Calculated properties

- δ-Pd2Al3, (11-20) surface plane, 6.3 Å thick layer: optB88-vdW (remark: doubtful: the k-mesh, or the interpolation on it, may be too coarse) mean density of states in a window of roughly ±0.2 eV centred on EF 0.471 states/eV per atom
- monoclinic hafnium(IV) nitride (Hf3N4) (space group C2/m), (001) surface plane, 5.4 Å thick layer: PBEsol E_vac − E_CBM 3.3 eV
- orthorhombic silver antimony sulfide (AgSbS2) (space group Pnma): r2SCAN calculated max. energy gap near EF 1.473 eV, calculated HOMO-LUMO energy gap ΔEHL 1.473 eV; vs expt.: AgSbS2 (phase not stated): band gap 1.73 eV
- CsLi2BaBr5 (space group P4/mmm), S substituting for Br (6-fold site), 1 in 20: DD-r²SCANH (remark: doubtful) calculated max. energy gap near EF 3.845 eV
- cubic TiIrPdCu (space group F-43m), (110) surface plane, 4.3 Å thick layer: rev-vdW-DF2 mean density of states in a window of roughly ±0.2 eV centred on EF 0.618 states/eV per atom
- tetragonal magnesium indium selenide (MgIn2Se4) (space group I-4), Hg_In (site 1 of 2), 1 out of 10: DD-RSH-CAM calculated max. energy gap near EF 1.921 eV, cell spin magnetic moment 1 μB, highest spin moment of any atom 0.123 μB
- orthorhombic LaBi2Sb2 (space group Cmcm), (100) surface plane, 6.7 Å thick layer: HSE06 calculated E_gap 0.0 eV
- tetragonal Fe2Al (space group I4_1/amd), (001) surface plane, 11.2 Å thick layer: HSE06 magnetization M 1.8 μB/atom
- monoclinic Ag5Cu (space group Cm): HSE06 calculated E_gap 0.0 eV
- UPb2TeO8 (space group P21/c), (001) surface, 11.9 Å film: HSE06 calculated E_gap 3.6 eV
- V4N2PAs (space group P-6m2), (11-20) surface, 4.5 Å film: HSEsol calculated E_gap 0.0 eV
- Sc6Cd5Si (space group Cmmm): HISS calculated E_gap 0.0 eV
- rhombohedral Cd2InSbO6 (space group R3), neutral Sb_Cd (6-fold site), vs. pure elements, 30 atoms/cell: SevenNet-0+D3(BJ) (machine-learned potential) E_form 0.5 eV
- Mg2TaN3 (space group Cmc21), (100) surface, 10.1 Å film: SevenNet-l3i5 (machine-learned potential) surface energy σ 1.1 J/m^2
- tetragonal In3S4 (space group I4_1/amd), vanadium atom occupying an In lattice site (6-fold site), 1 out of 12: r2SCAN mean density of states in a window of roughly ±0.4 eV centred on EF 0.305 states/eV per atom, spin polarization around the Fermi energy -8.81 %, cell spin magnetic moment 2.506 μB, highest spin moment of any atom 2.290 μB
- SnGe3 (space group Pmm2), (010) surface, 13.7 Å film, hydrogen-capped: LDA work function 4.0 eV
- orthorhombic Cu2GeSeTe2 (space group Cmc2_1), neutral V_Se, vs. pure elements, 36 atoms/cell: HSE06 (remark: doubtful: it includes the strain energy of another functional's geometry) E_form 1.9 eV
- hexagonal Y6GaSn2 (space group P-62m), (10-10) surface plane, 14.2 Å thick layer: HSE06 calculated E_gap 0.0 eV
- orthorhombic Si4CGe3 (space group Pmm2), Bi_Si (site 8 of 8), dopant: Bi, 12.5%: r2SCAN cell length a 3.626 Å, cell parameter along the b axis 3.825 Å, cell parameter along the c axis 22.90 Å, mean distance between the dopant and its 2 nearest neighbours 2.419 Å, change in cell volume per atom 8.176 %
- rhombohedral Ag3Cu4 (space group R-3m), (11-20) surface plane, 5.5 Å thick layer: WC (remark: doubtful: the k-mesh, or the interpolation on it, may be too coarse) mean density of states in a window of roughly ±0.2 eV centred on EF 0.329 states/eV per atom
- tetragonal Hf2TaIr (space group P4/mmm), (110) surface plane, 6.9 Å thick layer: r2SCAN (remark: doubtful) mean density of states in a window of roughly ±0.2 eV centred on EF 1.135 states/eV per atom
- rutile vanadium dioxide, Pb_V, 1 out of 8: v2-sregTM mean density of states in a window of roughly ±0.4 eV centred on EF 0.386 states/eV per atom, spin polarization around the Fermi energy 93.14 %, cell spin magnetic moment 7.001 μB, highest spin moment of any atom 1.182 μB
- alpha-bismuth telluride, Se_Te (6-fold site), 1 out of 21: rMS-RPBEl (remark: doubtful: it includes the strain energy of another functional's geometry) substitution energy E_sub -0.1 eV
- NaGaSi (space group P63/mmc): r2SCAN conduction-band effective mass 0.41 mₑ